Simulation summary

Calculations on C14H6Br2O2 [P-1] with r2SCAN+rVV10 yield a mean Bader basin volume (C) of 9.7 Å³, a mean Bader basin volume (H) of 5.6 Å³, a mean Bader basin volume (O) of 17.3 Å³ and a mean Bader basin volume (Br) of 34.4 Å³.
Calculations on NOSb2Sr6 [Fm-3m] with r2SCAN+rVV10 yield a mean Bader basin volume (Sr) of 20.2 Å³, a mean Bader basin volume (Sb) of 55.1 Å³, a mean Bader basin volume (O) of 16.9 Å³ and a mean Bader basin volume (N) of 19.4 Å³.
With DFT (r2SCAN), we obtain for AlHfRhZn [F-43m] a mean Bader basin volume (Hf) of 13.3 Å³, a mean Bader basin volume (Rh) of 24.0 Å³, a mean Bader basin volume (Zn) of 15.5 Å³ and a mean Bader basin volume (Al) of 9.4 Å³.
With r2SCAN+rVV10, we obtain for Br6H3In [R-3] a mean Bader basin volume (In) of 15.3 Å³, a mean Bader basin volume (H) of 3.7 Å³ and a mean Bader basin volume (Br) of 37.2 Å³.
Calculations on C20H38N2O8 [P-1] with r2SCAN+rVV10 yield a mean Bader basin volume (C) of 7.4 Å³, a mean Bader basin volume (H) of 6.1 Å³, a mean Bader basin volume (O) of 14.3 Å³ and a mean Bader basin volume (N) of 10.8 Å³.
With r2SCAN+rVV10, we obtain for K3Na2LiI6 [C2/m] a mean Bader basin volume (K) of 22.2 Å³, a mean Bader basin volume (Na) of 10.4 Å³, a mean Bader basin volume (Li) of 4.7 Å³ and a mean Bader basin volume (I) of 57.6 Å³.
With DFT (r2SCAN), we obtain for AlGa3Sr [I4mm] a mean Bader basin volume (Sr) of 19.5 Å³, a mean Bader basin volume (Ga) of 24.3 Å³ and a mean Bader basin volume (Al) of 14.1 Å³.
Calculations on Ge2Li3Pt2 [R-3m] with DFT (r2SCAN) yield a mean Bader basin volume (Li) of 3.5 Å³, a mean Bader basin volume (Pt) of 27.6 Å³ and a mean Bader basin volume (Ge) of 19.4 Å³.
With r2SCAN+rVV10, we obtain for C4H12ORe [C2/c] a mean Bader basin volume (Re) of 14.0 Å³, a mean Bader basin volume (H) of 6.3 Å³, a mean Bader basin volume (C) of 11.6 Å³ and a mean Bader basin volume (O) of 18.8 Å³.
Calculations on CaIn2N2 [R-3m] with DFT (r2SCAN) yield a mean Bader basin volume (Ca) of 11.6 Å³, a mean Bader basin volume (In) of 18.5 Å³ and a mean Bader basin volume (N) of 15.1 Å³.
Calculations on BaMnPbSe3 [Cmcm] with r2SCAN+rVV10 yield a mean Bader basin volume (Ba) of 28.2 Å³, a mean Bader basin volume (Pb) of 24.7 Å³, a mean Bader basin volume (Mn) of 14.6 Å³ and a mean Bader basin volume (Se) of 35.8 Å³.
With DFT (r2SCAN), we obtain for Ca3Ga [P42/n] a mean Bader basin volume (Ca) of 22.1 Å³ and a mean Bader basin volume (Ga) of 65.5 Å³.
Calculations on InNSc2V [P4/mmm] with DFT (r2SCAN) yield a mean Bader basin volume (Sc) of 11.1 Å³, a mean Bader basin volume (V) of 14.2 Å³, a mean Bader basin volume (In) of 32.2 Å³ and a mean Bader basin volume (N) of 13.3 Å³.
With r2SCAN+rVV10, we obtain for KNa3Tl2I6 [C2/m] a mean Bader basin volume (K) of 22.4 Å³, a mean Bader basin volume (Na) of 10.4 Å³, a mean Bader basin volume (Tl) of 33.5 Å³ and a mean Bader basin volume (I) of 54.7 Å³.
With DFT (r2SCAN), we obtain for AgAlCuZr [F-43m] a mean Bader basin volume (Zr) of 14.2 Å³, a mean Bader basin volume (Cu) of 17.6 Å³, a mean Bader basin volume (Ag) of 21.6 Å³ and a mean Bader basin volume (Al) of 12.7 Å³.
Calculations on Ba2BiInPd6 [C2/m] with DFT (r2SCAN) yield a mean Bader basin volume (Ba) of 28.0 Å³, a mean Bader basin volume (Pd) of 23.2 Å³, a mean Bader basin volume (In) of 21.6 Å³ and a mean Bader basin volume (Bi) of 28.4 Å³.
Calculations on Ba2O3Pt [Immm] with DFT (r2SCAN) yield a mean Bader basin volume (Ba) of 23.3 Å³, a mean Bader basin volume (Pt) of 19.0 Å³ and a mean Bader basin volume (O) of 13.4 Å³.
With DFT (r2SCAN), we obtain for Au2AgIn [Pmmn] a mean Bader basin volume (Au) of 20.5 Å³, a mean Bader basin volume (Ag) of 16.4 Å³ and a mean Bader basin volume (In) of 16.1 Å³.
With DFT (r2SCAN), we obtain for InMgRh2 [P4/mmm] a mean Bader basin volume (Mg) of 5.2 Å³, a mean Bader basin volume (Rh) of 20.9 Å³ and a mean Bader basin volume (In) of 15.3 Å³.
With r2SCAN+rVV10, we obtain for Ag2SeTe [Cm] a mean Bader basin volume (Ag) of 22.5 Å³, a mean Bader basin volume (Te) of 31.9 Å³ and a mean Bader basin volume (Se) of 28.8 Å³.
With DFT (r2SCAN), we obtain for MoRuZn [I4mm] a mean Bader basin volume (Mo) of 14.5 Å³, a mean Bader basin volume (Ru) of 16.2 Å³ and a mean Bader basin volume (Zn) of 12.1 Å³.
Calculations on In3La10Sn3 [P-62m] with DFT (r2SCAN) yield a mean Bader basin volume (La) of 29.7 Å³, a mean Bader basin volume (In) of 43.8 Å³ and a mean Bader basin volume (Sn) of 43.3 Å³.
Calculations on GaLaO3 [I4/mcm] with DFT (r2SCAN) yield a mean Bader basin volume (La) of 17.3 Å³, a mean Bader basin volume (Ga) of 6.6 Å³ and a mean Bader basin volume (O) of 11.6 Å³.
Calculations on Au4Y [I4/m] with DFT (r2SCAN) yield a mean Bader basin volume (Y) of 13.4 Å³ and a mean Bader basin volume (Au) of 20.6 Å³.